With r2SCAN+rVV10, we obtain for the reaction Si-H* + MoCl5 → Si-Cl* + MoHCl4 at a full inhibitor layer of butylphosphonic acid (bound by BuPO3H2 + H* → PC4H10O3* + H2; 5.1 per nm²), less one molecule per cell, on 2×1-reconstructed Si(100) with both atoms of each dimer terminated by one H apiece (1.18 nm² surface unit cell) (remark: not checked against measurements) a reaction energy with the products still adsorbed, referenced to the separated reactants of -0.48 eV and a reaction energy including product desorption, relative to the separated reactants of 0.52 eV.

Calculations on tetrakis(dimethylamido)hafnium adsorbed on a full inhibitor layer of 1,2-ethanedithiol (bound by ethanedithiol → C2H4* + 2 S* + H2; 2.0 per nm²) on clean tungsten (110) surface (1.48 nm² surface unit cell) with transition-state theory on r2SCAN+rVV10 (remark: not checked against measurements; the inhibitors move aside, over an unknown barrier; with estimated vibrations) yield an activation energy of non-dissociative desorption at 250 °C (Arrhenius) of 1.17 eV, a log10 of the desorption prefactor of the molecularly adsorbed species in s⁻¹ at 250 °C of 23.7, a lg(k$_{des}$/s⁻¹), molecular desorption, T = 150 °C of 9.7 and a lg(k$_{des}$/s⁻¹), molecular desorption, T = 250 °C of 12.4.